Ba3Pt2Bi2I (R-3m)
functional: r2SCAN+rVV10
net magnetic moment μ: 0.00 μB per atom

LaYSi2H2 (Amm2)
functional: DFT-r2SCAN
net magnetic moment μ: 0.00 μB per atom

CdZnP2S6 (R3)
functional: r2SCAN+rVV10
net magnetic moment μ: 0.00 μB per atom

Pb2HfTiO6 (I4mm)
functional: DFT-r2SCAN
net magnetic moment μ: 0.00 μB per atom

tritin tetroxide (C2/m)
functional: optB86b-vdW
net magnetic moment μ: 0.00 μB per atom

Sr2RhH4 (I4/mmm)
functional: DFT-r2SCAN
net magnetic moment μ: 0.00 μB per atom

In6Te4Se5 (Cm)
functional: DFT-PBE
net magnetic moment μ: 0.00 μB per atom

HfRuP (Pnma)
functional: DFT-r2SCAN
net magnetic moment μ: 0.00 μB per atom

Ba3SiO (P63/m)
functional: DFT-HSE06
net magnetic moment μ: 0.00 μB per atom

Ac4O5Te (P-3m1)
functional: DFT-HSE06
net magnetic moment μ: 0.00 μB per atom

Ba2NbN3 (C2/c)
functional: r2SCAN+rVV10
net magnetic moment μ: 0.00 μB per atom

RaCuH2 (I4/mcm)
functional: DFT-r2SCAN
net magnetic moment μ: 0.00 μB per atom